Relaxed structures from a DFT study of Ar on Mo's site at the ⟨100⟩ edge dislocation in Mo (Im-3m)

They can include metastable forms and reference structures, such as a clean host or a free molecule. Learned potentials proposed many of the starting structures, and made any amorphous part.

The defect in the dipole's cell (ArMo587), relaxed in PBEsol with the first 376 atoms held:
588
Lattice="33.1361 0 0 0.0801 30.9729 2.2131 0 0 8.8525" pbc="T T T"
Mo 2.434 0.115 2.214
Mo 5.752 0.269 2.214
Mo 12.323 0.321 2.215
Mo 9.05 0.395 2.215
Mo 30.522 2.029 2.214
Mo 0.67 2.172 2.214
Mo 3.99 2.324 2.214
Mo 14.122 2.3 2.215
Mo 7.349 2.524 2.214
Mo 10.694 2.629 2.215
Mo 25.617 4.036 2.215
Mo 19.206 4.133 2.215
Mo 28.83 4.128 2.214
Mo 15.973 4.303 2.215
Mo 32.056 4.253 2.214
Mo 2.166 4.386 2.214
Mo 5.458 4.538 2.214
Mo 12.685 4.525 2.216
Mo 8.857 4.796 2.215
Mo 24.039 6.228 2.215
Mo 20.884 6.273 2.215
Mo 27.196 6.273 2.215
Mo 17.724 6.394 2.215
Mo 30.359 6.372 2.214
Mo 0.39 6.494 2.215
Mo 3.573 6.622 2.215
Mo 11.289 6.626 2.218
Mo 14.548 6.554 2.215
Mo 6.757 6.777 2.215
Mo 19.416 8.543 2.215
Mo 22.511 8.459 2.215
Mo 25.614 8.457 2.215
Mo 28.721 8.528 2.214
Mo 31.82 8.642 2.214
Mo 16.344 8.687 2.215
Mo 1.76 8.773 2.214
Mo 13.34 8.846 2.216
Mo 4.787 8.926 2.214
Mo 7.712 9.121 2.216
Mo 10.466 9.086 2.216
Mo 21.018 10.728 2.215
Mo 24.078 10.677 2.214
Mo 27.144 10.715 2.214
Mo 30.202 10.817 2.214
Mo 17.98 10.856 2.215
Mo 0.104 10.951 2.214
Mo 14.979 11.032 2.215
Mo 3.113 11.105 2.214
Mo 12.019 11.245 2.215
Mo 6.087 11.284 2.215
Mo 9.059 11.44 2.216
Mo 22.566 12.93 2.214
Mo 25.606 12.921 2.214
Mo 19.54 13.039 2.215
Mo 28.644 13.005 2.214
Mo 31.664 13.139 2.214
Mo 16.539 13.212 2.215
Mo 1.531 13.295 2.214
Mo 13.554 13.409 2.215
Mo 4.524 13.46 2.214
Mo 7.526 13.598 2.215
Mo 10.556 13.59 2.215
Mo 30.127 15.33 2.214
Mo 33.128 15.487 2.214
Mo 2.993 15.645 2.214
Mo 15.066 15.583 2.214
Mo 6.005 15.781 2.215
Mo 9.036 15.83 2.215
Mo 12.066 15.757 2.214
Mo 31.589 17.68 2.214
Mo 1.456 17.835 2.215
Mo 13.58 17.935 2.214
Mo 4.477 17.969 2.215
Mo 10.555 18.044 2.214
Mo 7.514 18.054 2.215
Mo 33.016 20.023 2.215
Mo 2.918 20.157 2.215
Mo 12.102 20.246 2.214
Mo 5.977 20.26 2.215
Mo 9.043 20.297 2.214
Mo 1.3 22.333 2.214
Mo 4.4 22.446 2.214
Mo 7.506 22.517 2.214
Mo 10.61 22.515 2.213
Mo 2.761 24.602 2.214
Mo 5.925 24.702 2.214
Mo 9.081 24.747 2.214
Mo 1.064 26.721 2.214
Mo 4.29 26.847 2.214
Mo 7.504 26.938 2.214
Mo 10.705 26.945 2.214
Mo 32.45 28.802 2.214
Mo 2.599 28.945 2.214
Mo 5.874 29.08 2.214
Mo 12.366 29.101 2.214
Mo 9.124 29.161 2.214
Mo 0.778 0.038 4.427
Mo 4.091 0.192 4.427
Mo 7.407 0.346 4.428
Mo 10.68 0.395 4.428
Mo 32.161 2.1 4.427
Mo 2.322 2.247 4.427
Mo 15.801 2.174 4.428
Mo 5.661 2.414 4.427
Mo 12.339 2.514 4.428
Mo 9 2.595 4.428
Mo 27.222 4.077 4.428
Mo 17.583 4.215 4.428
Mo 30.44 4.188 4.428
Mo 0.538 4.319 4.428
Mo 14.342 4.405 4.428
Mo 3.791 4.456 4.427
Mo 7.144 4.661 4.428
Mo 10.455 4.899 4.429
Mo 22.459 6.238 4.428
Mo 25.615 6.241 4.428
Mo 19.301 6.326 4.428
Mo 28.774 6.317 4.427
Mo 31.938 6.432 4.428
Mo 16.128 6.475 4.428
Mo 1.97 6.557 4.427
Mo 12.932 6.615 4.43
Mo 5.148 6.69 4.428
Mo 8.415 6.878 4.427
Mo 24.06 8.447 4.428
Mo 20.96 8.493 4.428
Mo 27.167 8.486 4.428
Mo 17.872 8.609 4.428
Mo 30.271 8.582 4.427
Mo 0.225 8.705 4.427
Mo 3.281 8.844 4.428
Mo 14.824 8.769 4.429
Mo 11.86 8.926 4.429
Mo 6.259 9.002 4.428
Mo 9.098 9.301 4.43
Mo 22.546 10.692 4.428
Mo 25.611 10.685 4.427
Mo 19.496 10.786 4.428
Mo 28.675 10.76 4.427
Mo 16.474 10.94 4.428
Mo 31.725 10.88 4.427
Mo 1.613 11.026 4.427
Mo 13.495 11.123 4.428
Mo 4.602 11.191 4.428
Mo 7.555 11.398 4.428
Mo 10.557 11.389 4.429
Mo 24.086 12.912 4.427
Mo 21.05 12.973 4.428
Mo 27.127 12.953 4.427
Mo 18.036 13.118 4.428
Mo 30.156 13.068 4.427
Mo 0.031 13.216 4.427
Mo 15.046 13.31 4.428
Mo 3.028 13.378 4.427
Mo 6.022 13.54 4.428
Mo 12.062 13.508 4.428
Mo 9.043 13.622 4.428
Mo 28.623 15.259 4.427
Mo 31.628 15.407 4.428
Mo 1.492 15.567 4.427
Mo 4.498 15.715 4.428
Mo 13.567 15.676 4.427
Mo 7.518 15.821 4.428
Mo 10.553 15.811 4.428
Mo 33.089 17.759 4.428
Mo 2.965 17.906 4.428
Mo 5.994 18.022 4.428
Mo 12.071 18.002 4.427
Mo 9.035 18.062 4.428
Mo 1.396 20.094 4.428
Mo 4.446 20.214 4.428
Mo 7.51 20.289 4.427
Mo 10.575 20.283 4.427
Mo 2.85 22.392 4.428
Mo 5.954 22.488 4.427
Mo 9.06 22.527 4.427
Mo 1.182 24.542 4.427
Mo 4.346 24.657 4.427
Mo 7.506 24.734 4.427
Mo 10.661 24.736 4.427
Mo 2.68 26.786 4.427
Mo 5.898 26.898 4.427
Mo 9.107 26.956 4.427
Mo 0.96 28.874 4.427
Mo 4.24 29.016 4.427
Mo 7.503 29.132 4.427
Mo 10.745 29.151 4.428
Mo 32.342 30.936 4.427
Mo 2.434 0.115 6.641
Mo 5.753 0.269 6.64
Mo 12.323 0.321 6.641
Mo 9.05 0.395 6.641
Mo 30.522 2.029 6.641
Mo 0.67 2.172 6.641
Mo 3.99 2.324 6.64
Mo 14.122 2.3 6.641
Mo 7.349 2.524 6.641
Mo 10.694 2.629 6.641
Mo 25.617 4.036 6.641
Mo 19.206 4.133 6.641
Mo 28.83 4.128 6.641
Mo 15.973 4.303 6.641
Mo 32.056 4.253 6.641
Mo 2.166 4.386 6.641
Mo 5.458 4.538 6.64
Mo 12.685 4.525 6.642
Mo 8.857 4.797 6.641
Mo 24.039 6.228 6.641
Mo 20.884 6.273 6.641
Mo 27.196 6.273 6.641
Mo 17.724 6.394 6.641
Mo 30.359 6.372 6.64
Mo 0.39 6.494 6.641
Mo 3.573 6.622 6.641
Mo 11.289 6.626 6.643
Mo 14.548 6.554 6.642
Mo 6.757 6.777 6.641
Mo 19.416 8.543 6.641
Mo 22.511 8.459 6.641
Mo 25.614 8.457 6.641
Mo 28.721 8.528 6.641
Mo 31.82 8.642 6.64
Mo 16.344 8.687 6.642
Mo 1.76 8.773 6.64
Mo 13.34 8.846 6.643
Mo 4.787 8.926 6.641
Mo 7.712 9.121 6.642
Mo 10.466 9.086 6.643
Mo 21.018 10.728 6.641
Mo 24.078 10.677 6.641
Mo 27.144 10.715 6.64
Mo 30.202 10.817 6.64
Mo 17.98 10.856 6.641
Mo 0.104 10.951 6.64
Mo 14.979 11.032 6.641
Mo 3.113 11.105 6.64
Mo 12.019 11.245 6.641
Mo 6.087 11.284 6.641
Mo 9.059 11.44 6.642
Mo 22.566 12.93 6.641
Mo 25.606 12.921 6.64
Mo 19.54 13.039 6.641
Mo 28.644 13.005 6.64
Mo 31.664 13.139 6.64
Mo 16.539 13.212 6.641
Mo 1.531 13.295 6.64
Mo 13.554 13.409 6.641
Mo 4.524 13.46 6.64
Mo 7.526 13.598 6.641
Mo 10.556 13.59 6.641
Mo 30.127 15.33 6.64
Mo 33.128 15.487 6.64
Mo 2.993 15.645 6.641
Mo 15.066 15.583 6.64
Mo 6.005 15.781 6.641
Mo 9.036 15.83 6.641
Mo 12.066 15.757 6.641
Mo 31.589 17.68 6.641
Mo 1.456 17.835 6.641
Mo 13.58 17.935 6.64
Mo 4.477 17.969 6.641
Mo 10.555 18.044 6.64
Mo 7.514 18.054 6.641
Mo 33.016 20.023 6.641
Mo 2.918 20.157 6.641
Mo 12.102 20.246 6.64
Mo 5.977 20.26 6.641
Mo 9.043 20.297 6.64
Mo 1.3 22.333 6.641
Mo 4.4 22.446 6.641
Mo 7.506 22.517 6.64
Mo 10.61 22.515 6.64
Mo 2.761 24.602 6.641
Mo 5.925 24.702 6.64
Mo 9.081 24.747 6.64
Mo 1.064 26.721 6.64
Mo 4.29 26.847 6.64
Mo 7.504 26.938 6.64
Mo 10.705 26.945 6.64
Mo 32.45 28.802 6.641
Mo 2.599 28.945 6.64
Mo 5.874 29.08 6.64
Mo 12.366 29.101 6.641
Mo 9.124 29.161 6.64
Mo 0.778 0.038 8.854
Mo 4.091 0.192 8.854
Mo 7.407 0.346 8.854
Mo 10.68 0.395 8.855
Mo 32.161 2.1 8.854
Mo 2.322 2.247 8.854
Mo 15.801 2.174 8.855
Mo 5.661 2.414 8.854
Mo 12.339 2.514 8.855
Mo 9 2.595 8.855
Mo 27.222 4.077 8.854
Mo 17.583 4.215 8.854
Mo 30.44 4.188 8.854
Mo 0.538 4.319 8.854
Mo 14.341 4.405 8.855
Mo 3.791 4.456 8.854
Mo 7.144 4.661 8.855
Mo 10.456 4.897 8.856
Mo 22.459 6.238 8.855
Mo 25.615 6.241 8.855
Mo 19.301 6.326 8.855
Mo 28.774 6.317 8.854
Mo 31.938 6.432 8.855
Mo 16.128 6.475 8.855
Mo 1.97 6.557 8.854
Mo 12.932 6.615 8.857
Mo 5.148 6.69 8.855
Mo 8.415 6.878 8.854
Mo 24.06 8.447 8.855
Mo 20.96 8.493 8.855
Mo 27.167 8.486 8.854
Mo 17.872 8.609 8.855
Mo 30.271 8.582 8.854
Mo 0.225 8.705 8.854
Mo 3.281 8.844 8.854
Mo 14.824 8.769 8.856
Mo 11.86 8.926 8.856
Mo 6.259 9.002 8.855
Mo 9.098 9.301 8.856
Mo 22.546 10.692 8.854
Mo 25.611 10.685 8.854
Mo 19.496 10.786 8.855
Mo 28.675 10.76 8.854
Mo 16.474 10.94 8.855
Mo 31.725 10.88 8.854
Mo 1.613 11.026 8.854
Mo 13.495 11.123 8.855
Mo 4.602 11.192 8.854
Mo 7.555 11.398 8.854
Mo 10.557 11.389 8.855
Mo 24.086 12.912 8.854
Mo 21.05 12.973 8.854
Mo 27.127 12.953 8.854
Mo 18.036 13.118 8.855
Mo 30.156 13.068 8.854
Mo 0.031 13.216 8.854
Mo 15.046 13.31 8.855
Mo 3.028 13.378 8.854
Mo 6.022 13.54 8.855
Mo 12.062 13.508 8.855
Mo 9.043 13.622 8.855
Mo 28.623 15.259 8.854
Mo 31.628 15.407 8.854
Mo 1.492 15.567 8.854
Mo 4.498 15.715 8.855
Mo 13.567 15.676 8.854
Mo 7.518 15.821 8.855
Mo 10.553 15.811 8.854
Mo 33.089 17.759 8.855
Mo 2.965 17.906 8.854
Mo 5.994 18.022 8.855
Mo 12.071 18.002 8.854
Mo 9.035 18.062 8.854
Mo 1.396 20.094 8.855
Mo 4.446 20.214 8.854
Mo 7.51 20.289 8.854
Mo 10.575 20.283 8.854
Mo 2.85 22.392 8.854
Mo 5.954 22.488 8.854
Mo 9.06 22.527 8.854
Mo 1.182 24.542 8.854
Mo 4.346 24.657 8.854
Mo 7.506 24.734 8.854
Mo 10.661 24.736 8.853
Mo 2.68 26.786 8.854
Mo 5.898 26.898 8.854
Mo 9.107 26.956 8.854
Mo 0.96 28.874 8.854
Mo 4.24 29.016 8.854
Mo 7.503 29.132 8.854
Mo 10.745 29.151 8.854
Mo 32.342 30.936 8.854
Mo 15.68 0.063 2.214
Mo 23.995 1.816 2.212
Mo 20.752 1.872 2.213
Mo 27.247 1.901 2.216
Mo 17.473 2.062 2.217
Mo 22.415 4.029 2.215
Mo 24.086 15.147 2.214
Mo 21.056 15.214 2.214
Mo 27.114 15.199 2.214
Mo 18.055 15.385 2.215
Mo 22.564 17.389 2.214
Mo 25.59 17.384 2.214
Mo 19.56 17.549 2.214
Mo 28.593 17.517 2.215
Mo 16.576 17.753 2.214
Mo 24.05 19.562 2.213
Mo 21.084 19.702 2.214
Mo 27.02 19.704 2.214
Mo 18.13 19.934 2.214
Mo 30.003 19.865 2.214
Mo 15.132 20.111 2.214
Mo 22.573 21.796 2.213
Mo 25.381 21.897 2.213
Mo 28.336 22.042 2.214
Mo 19.746 22.111 2.213
Mo 31.366 22.195 2.215
Mo 16.747 22.273 2.213
Mo 13.692 22.429 2.213
Mo 26.425 24.195 2.214
Mo 29.577 24.346 2.214
Mo 18.52 24.394 2.213
Ar 22.446 24.364 2.211
Mo 32.738 24.476 2.214
Mo 15.376 24.575 2.214
Mo 12.232 24.703 2.214
Mo 24.498 26.246 2.214
Mo 20.332 26.408 2.214
Mo 27.724 26.443 2.215
Mo 30.973 26.587 2.214
Mo 17.119 26.661 2.214
Mo 13.905 26.842 2.214
Mo 22.416 28.315 2.215
Mo 25.803 28.467 2.215
Mo 19.025 28.629 2.214
Mo 29.155 28.661 2.215
Mo 15.654 28.913 2.214
Mo 20.797 30.642 2.214
Mo 24.064 30.577 2.214
Mo 27.389 30.723 2.215
Mo 17.442 30.91 2.215
Mo 30.697 30.864 2.214
Mo 13.983 0.197 4.428
Mo 22.373 1.823 4.427
Mo 25.617 1.846 4.428
Mo 19.114 1.957 4.427
Mo 28.883 1.965 4.428
Mo 24.013 4.018 4.428
Mo 20.81 4.068 4.428
Mo 22.57 15.165 4.427
Mo 25.602 15.158 4.428
Mo 19.554 15.291 4.429
Mo 16.56 15.482 4.427
Mo 24.077 17.364 4.427
Mo 27.093 17.442 4.427
Mo 21.057 17.456 4.427
Mo 30.09 17.596 4.428
Mo 18.069 17.652 4.427
Mo 15.081 17.85 4.427
Mo 22.557 19.587 4.434
Mo 25.55 19.602 4.421
Mo 19.607 19.823 4.431
Mo 28.513 19.781 4.427
Mo 31.507 19.944 4.427
Mo 16.632 20.02 4.427
Mo 13.617 20.185 4.427
Mo 23.992 21.73 4.416
Mo 26.863 21.97 4.425
Mo 29.848 22.122 4.426
Mo 18.252 22.189 4.425
Mo 32.9 22.265 4.428
Mo 15.224 22.357 4.427
Mo 12.152 22.48 4.427
Mo 28.025 24.278 4.424
Mo 31.17 24.412 4.429
Mo 16.941 24.49 4.423
Mo 13.801 24.649 4.429
Mo 26.082 26.335 4.431
Mo 18.751 26.544 4.426
Mo 29.367 26.522 4.43
Mo 32.595 26.654 4.427
Mo 15.521 26.761 4.427
Mo 12.305 26.908 4.427
Mo 24.143 28.393 4.441
Mo 20.774 28.457 4.431
Mo 27.5 28.58 4.427
Mo 30.815 28.733 4.428
Mo 17.322 28.791 4.425
Mo 14.004 29.015 4.427
Mo 22.442 30.579 4.428
Mo 25.727 30.641 4.421
Mo 19.141 30.765 4.42
Mo 29.044 30.793 4.428
Mo 21.185 21.997 4.46
Mo 24.855 24.106 4.52
Mo 20.086 24.34 4.482
Mo 22.783 26.191 4.589
Mo 15.681 0.063 6.642
Mo 23.995 1.816 6.643
Mo 20.752 1.872 6.641
Mo 27.247 1.901 6.64
Mo 17.472 2.062 6.639
Mo 22.415 4.029 6.641
Mo 24.086 15.148 6.64
Mo 21.058 15.216 6.641
Mo 27.114 15.198 6.64
Mo 18.054 15.384 6.641
Mo 22.566 17.384 6.64
Mo 25.59 17.39 6.64
Mo 28.593 17.515 6.641
Mo 19.563 17.552 6.64
Mo 16.576 17.75 6.64
Mo 24.052 19.556 6.64
Mo 21.089 19.708 6.64
Mo 27.029 19.691 6.64
Mo 18.12 19.921 6.641
Mo 30.006 19.866 6.641
Mo 15.13 20.11 6.64
Mo 25.407 21.841 6.639
Mo 22.64 21.883 6.64
Mo 28.344 22.038 6.641
Mo 19.754 22.085 6.639
Mo 31.368 22.194 6.641
Mo 16.754 22.273 6.64
Mo 13.694 22.428 6.64
Mo 26.423 24.189 6.64
Mo 29.578 24.343 6.64
Mo 18.568 24.391 6.64
Mo 21.852 24.373 6.639
Mo 32.74 24.477 6.641
Mo 15.391 24.575 6.64
Mo 12.234 24.703 6.64
Mo 24.349 26.209 6.64
Mo 27.715 26.447 6.64
Mo 20.427 26.458 6.639
Mo 30.975 26.588 6.641
Mo 17.14 26.662 6.641
Mo 13.909 26.844 6.64
Mo 22.427 28.375 6.641
Mo 25.822 28.485 6.64
Mo 18.991 28.664 6.64
Mo 29.162 28.664 6.641
Mo 15.648 28.911 6.641
Mo 24.079 30.593 6.641
Mo 20.787 30.657 6.64
Mo 27.386 30.721 6.641
Mo 17.444 30.907 6.64
Mo 30.695 30.866 6.64
Mo 22.782 26.192 8.69
Mo 22.557 19.588 8.845
Mo 19.607 19.822 8.85
Mo 21.184 21.997 8.82
Mo 24.858 24.106 8.762
Mo 20.085 24.339 8.795
Mo 13.801 24.648 8.85
Mo 26.082 26.335 8.85
Mo 24.144 28.393 8.839
Mo 20.773 28.457 8.848
Mo 13.98 0.196 8.854
Mo 22.375 1.823 8.854
Mo 25.617 1.85 8.854
Mo 19.116 1.956 8.854
Mo 28.881 1.962 8.854
Mo 24.012 4.02 8.854
Mo 20.81 4.067 8.854
Mo 22.57 15.165 8.854
Mo 25.602 15.158 8.852
Mo 19.554 15.291 8.853
Mo 16.56 15.482 8.854
Mo 24.077 17.364 8.853
Mo 27.094 17.442 8.853
Mo 21.057 17.456 8.853
Mo 30.09 17.596 8.854
Mo 18.069 17.652 8.854
Mo 15.081 17.85 8.853
Mo 25.55 19.602 8.859
Mo 28.513 19.78 8.854
Mo 31.508 19.944 8.855
Mo 16.632 20.02 8.854
Mo 13.617 20.185 8.854
Mo 23.992 21.73 8.862
Mo 26.862 21.971 8.855
Mo 29.848 22.122 8.855
Mo 18.252 22.189 8.854
Mo 32.899 22.265 8.854
Mo 15.224 22.357 8.852
Mo 12.152 22.48 8.852
Mo 28.025 24.279 8.857
Mo 31.17 24.412 8.853
Mo 16.941 24.49 8.858
Mo 18.751 26.544 8.854
Mo 29.366 26.521 8.852
Mo 32.595 26.654 8.854
Mo 15.521 26.76 8.853
Mo 12.305 26.908 8.853
Mo 27.5 28.579 8.855
Mo 30.815 28.733 8.854
Mo 17.321 28.791 8.856
Mo 14.004 29.015 8.854
Mo 22.442 30.579 8.853
Mo 25.727 30.641 8.86
Mo 19.141 30.764 8.861
Mo 29.044 30.793 8.854
